Computed values

single Mo_Rh defect on a site 0.7 Å under the stepped (211) surface of Rh by rev-vdW-DF2 -> height of Mo relative to the top atomic plane of the clean surface -0.77 Å, off-site displacement of Mo 0.08 Å, shortest Mo–Rh distance 2.57 Å, Bader charge of the molybdenum atom 0.91 e, maximum host-atom displacement 0.04 Å